[r²SCAN] La2Ni5Pt5 in Pmmm: mean atomic volume = 16 Å³/atom
[r²SCAN+rVV10] C17H16AgClN2 in P-1: average electron effective mass = 1.80 m_0
[r²SCAN+rVV10] Y8GeP3Te4 in R-3m: DOS at the Fermi level (SOC included) = 0.34 per eV per atom
[r²SCAN] In2CdNa3O6 in C2/m: net spin moment = 0.1 Bohr magnetons per atom
[r²SCAN] AgMgLa2 in P4/mmm: plasma frequency ω_p = 3.64 eV, RMS Fermi velocity = 3.86 ×10⁵ m/s, resistivity–mean free path product (ρλ) = 15.6 ×10⁻¹⁶ Ω m², min. plasma freq. = 3.51 eV, highest plasma frequency ω_p in any direction = 3.71 eV, ρλ product along the best axis = 14.8 ×10⁻¹⁶ Ω m²
[r²SCAN + spin-orbit coupling] Cr4HgSe8 in F-43m: magnetic polarization J (spin only) = 0.41 T
[r²SCAN] SnHf4PN2 in P-6m2: shortest Hf–N distance = 2.27 Å, shortest Hf–P distance = 2.60 Å, shortest Hf–Sn distance = 3.02 Å
[r²SCAN+rVV10] Bi3Sn3Sr2 in P-62m: calculated band gap with SOC = 0.00 eV